First-principles data

HSE06 (relaxed in HSE06) run on N_O in amorphous In-Ga-Zn-O (In:Ga:Zn = 4:1:1), O site with bonds of 2.00 Å to Ga, 2.07 Å to Zn, and 2.27 and 2.30 Å to In before substitution (remark: a learned potential made the glass; not checked against measurements, and a related check on crystals missed; one site in one model) finished: (+/-) transition level above the valence band = 2.19 eV
binary-encounter-Bethe (BEB) theory on Hartree-Fock orbitals with an ωB97M-V threshold run on gaseous AlMe2(OSiH3), name: dimethyl(siloxo)aluminium (remark: not checked against measurements) finished: electron-impact total ionization cross section (TICS) at 70 eV = 13.9 Å², electron-impact total ionization cross section (TICS) at 100 eV = 13.5 Å², electron-impact total ionization cross section (TICS) at 200 eV = 10.5 Å², electron-impact total ionization cross section (TICS) at 500 eV = 6.09 Å², electron-impact total ionization cross section (TICS) at 1000 eV = 3.67 Å²
transition-state theory on optB88-vdW//r²SCAN+rVV10 run on bare W(110), reaction Hf(NMe2)4 → C8H23HfN4* + H* (by C-H scission; Hf(NMe2)4 = tetrakis(dimethylamido)hafnium) at a full inhibitor layer of trichloro(propyl)silane (bound by Si(nPr)Cl3 → SiC3H7* + 3 Cl*; 1.3 per nm²), 1.48 nm² cell, gas at 10 Pa (remark: not checked against measurements; assumes that the H is carried off; the inhibitors move aside, over an unknown barrier; with estimated vibrations) finished: lg(r_net / s⁻¹) per site, competing pathways excluded, T = 150 °C = 0.8, lg(r_net / s⁻¹) per site, competing pathways excluded, T = 250 °C = -0.6, lg(r_net / s⁻¹) per site, competing pathways excluded, T = 350 °C = -1.6
HSE06 on r²SCAN+rVV10 geometries run on AbC BcA-stacked parallel HfS2-on-ZrS2 heterobilayer, bottom-up stacking notation, uppercase anions, strained into a commensurate 1×1 cell (remark: not checked against measurements) finished: vacuum-aligned VBM at Γ (upper-side vacuum) = -7.032 eV, contribution of layer 1 from the bottom to the valence band maximum = 64 %, contribution of layer 2 from the bottom to the valence band maximum = 36 %, conduction band minimum at M relative to the top vacuum level = -5.174 eV, CBM weight on layer 1 from the bottom = 82 %, CBM weight on layer 2 from the bottom = 18 %
LAK with a full core hole on r²SCAN geometries run on InGaZnO4 (amorphous), O atom (of a hydroxyl; neighbours Ga at 1.87 Å (which has 4 O), Zn at 2.09 Å (4 O), Zn at 2.09 Å (4 O); H at 1.000 Å; 1.0 Å from the defect) at interstitial H (charge +1; as a hydroxyl; nearest metals Ga at 2.5 Å, Zn at 2.5 Å, Zn at 2.5 Å, Zn at 2.6 Å and Ga at 3.0 Å), 1 eV smearing, energy calibration from the experimental ZnO peak position (remark: such values missed their lab check; a learned potential made the glass) finished: O K-edge absorption onset at a cross section of 0.25 Mb = 534.38 eV, spectral centroid Ec of the oxygen K-edge absorption in the range 528 to 548 eV = 539.65 eV, photon energy hν of the single maximum in the O K-edge photoabsorption cross-section = 539.4 eV
ωB97M-V//ωB97X-D3(BJ) run on gaseous CF2I2, name: difluorodiiodomethane finished: ΔE for cation relaxation from the neutral equilibrium structure to a rearranged structure = -0.32 eV, ΔE_relax (anion, neutral geometry → anion geometry) = -0.96 eV
B3LYP-D4/C-PCM with no outer waters run on [In(NH2OH)(OH)(H2O)4]²⁺(aq), octahedral, singlet, ligand bound by 1 O on N, protonated at amine N; ligand, in any protonation state: hydroxylamine finished: internuclear distance between the most positively charged H and the O bonded to it = 0.973 Å, zero-point energy = 406.3 kJ/mol, coordination number of In = 6
DFT (r2SCAN) run on L12 Al3Sc (Pm-3m), Li on Al's site (remark: not checked against measurements) finished: P_min, lowest principal value of the elastic dipole tensor Pij (P > 0 for expansion) = 1.0 eV, P2, elastic dipole tensor eigenvalue with P1 ≤ P2 ≤ P3 (positive for expansion) = 1.0 eV, largest eigenvalue of the defect force-dipole tensor (positive when the defect expands the lattice) = 1.7 eV
r²SCAN-D4/SMD//B3LYP-D4 run on the aqueous cleavage of the B-O bond of [B(OH)F2-OSiH3]⁻ (a cluster model of borosilicate glass) by water, 3 further explicit waters, in pure water, dissociative path (remark: this method missed its lab check) finished: ΔG(separated reactants → reactant complex) at 25 °C = 8.8 kJ/mol, ΔG(intermediate) vs. separated reactants (bond broken, site left vacant, 25 °C) = 73.5 kJ/mol, ΔG of the product complex vs. separated reactants (25 °C) = 19.7 kJ/mol
DFT (r2SCAN) run on S substituting for Co at the coincidence interface of Si-terminated CoSi2(111) with Ta-terminated WC-type TaN(0001), substitutional solute on the Co sublattice at 1.8 Å from the interfacial plane, 0.86 nm² per solute, 7:12 supercell matching, rotation 10.9°, in-plane strain in TaN of -2.2% and -2.2% (remark: not checked against measurements; an idealized interface, with no sites tried inside the TaN) finished: E_seg relative to a substitutional site in bulk CoSi2 (negative if bound) = 0.52 eV
hybrid DFT (HSE06) run on F on O's site in a stack of amorphous Al2O3 between TaN(001) electrodes, d = 2.0 Å from the electrode's outermost plane, interface 1, 2 Al + 1 Ta coordination, 8.0×10¹³ cm^-2 (remark: one site in one model) finished: change in the electrode's Bader electron count caused by the defect = 0.57, charge state of the F atom by Bader charge partitioning = -0.91 e
transition-state theory on rev-vdW-DF2//r²SCAN+rVV10 (no better than guessing on published processes) run on clean silicon (100) with p(2×2) buckled dimers versus amorphous SiO2 with OH groups at a density of 4.1 nm⁻², initial uptake of PCl3 with no inhibitor, precursor pressure of 10 Pa (remark: this method missed its lab check on sticking probabilities; first steps on ideal surfaces, not a film's selectivity; one patch of a glass that a learned potential made; the slab has a lower form; this approach missed its lab check on selectivity; uptake on bare Si may be too high) finished: log10 uptake rate ratio (bare Si to SiO2) at 400 °C = 9.8, log10 uptake rate ratio (bare Si to SiO2) at 500 °C = 9.0, log10 uptake rate ratio (bare Si to SiO2) at 600 °C = 8.1
PBEsol on rescaled r²SCAN geometries run on tetragonal niobium arsenide NbAs (#109), isolated 0.59 nm thick (001) slab, 4-atomic-layer asymmetric slab, ordered N adsorption on the Nb-terminated top side at 8.3 × 10¹⁴ atoms/cm², 300 K, conduction along the high-conductance in-plane <100> axis (remark: not checked against measurements) finished: ballistic conductance per unit width G/W = 6.00 G₀/nm, ballistic conductance per unit area = 0.796 ×10¹⁵ S/m², (G_bal/A)/(G_bal/A)_bulk = 14.7, (σ/τ)/(σ/τ)_bulk at equal constant τ = 10.7, ballistic conductance relative to the clean film along the same crystal direction = 1.27
ωB97M-V without VV10//ωB97X-D3(BJ) run on gaseous SiMe3(SMe), name: (methanethiolato)trimethylsilane finished: μ = 1.65 D
B3LYP-D4/C-PCM run on splitting of Zr(OH)2F-OZr(OH)3 (ZrO2 model cluster) at the Zr–O bond by H2O2 (its O–O bond remaining unbroken) under aqueous conditions, extra explicit waters: 3, etchant: 1 M, path: new group binds to the metal first (remark: this method missed its lab check; a lower path may exist; the metal has fewer neighbors than in many solids, so may react far more easily than its film; the metal may hold too few waters; ωB97M-V's barriers on metals are below measured ones; forms with a further bridge, which can be much lower, were left out) finished: increase in Gibbs energy at 25 °C across the pair of points setting the barrier in ωB97M-V = 90.7 kJ/mol
DD-PBE0 on HSE06 geometries run on 4H-SiC (P63mc), As on Si's site next to a vacancy of C, 4H polytype, charge +2, spin 1/2, on the hexagonal site of C and the hexagonal site of Si, about C3v symmetry, nucleus: Si with 4 C at 1.87 to 1.90 Å, 3.15 Å from the atom with the most spin, mean of 3 alike finished: site spin magnetisation (Voronoi-cell integration) = 0.012 electrons